DFT results

## TS of Mo–O bond cleavage by OH⁻ in water, for the MoO2(OH)–OMoO2OH cluster model of MoO3, 4 further explicit waters, etchant at 1 mol/L, hydrolysis; at this point: Mo-O breaks
ωB97M-V/SMD//B3LYP-D4 results
Wiberg bond index (WBI) for the Mo-O bond to the departing group: 0.05
q_IAO(central Mo): 1.90 e
leaving-oxygen IAO charge: -0.78 e